Simulation summary

DFT (r2SCAN) gives the P-4m2 phase of Si3Ge with manganese substituted for 2.08% of its silicon atoms (7.5×10²⁰ dopants per cm³) (ordered alloy, periodic array of neutral dopants, site beside 2 Si and 2 Ge, at the undoped r2SCAN lattice, site symmetry mm2, no spin-orbit coupling) (remark: not checked against measurements; another form is close in energy, and other methods may prefer it; its carriers are neither clearly free nor bound; the valence band edge is ill-defined) a centroid of the minority-spin Mn d resonance in the conduction band, measured from the valence band maximum of 1.58 eV, an E_min − E_VBM of the minority-spin Mn d level in the conduction band of 0.90 eV, a top of the minority-spin Mn d level in the conduction band above the valence band edge of 2.47 eV, an occupation of the minority-spin Mn d state in the CB of 0.0 % and a Mn site projection of the spin-minority Mn d-derived conduction-band state of 45 %.